Computed values

We ran HSE06 on r2SCAN geometries on a Ga atom (bonded to 4 O; 3.72 Å from the defect) at an O vacancy holding two H (charge +2; as one H on metal and a hydroxyl; the missing O was bonded to 2 In and 1 Ga; nearest metals Ga at 1.8 Å, In at 2.1 Å, In at 3.0 Å, Ga at 3.7 Å and Ga at 3.7 Å) in amorphous-phase InGaZnO4 (remark: such values missed their lab check; a learned potential made the glass) and found that its NQCC C_Q for Ga-71 is -14.8 MHz.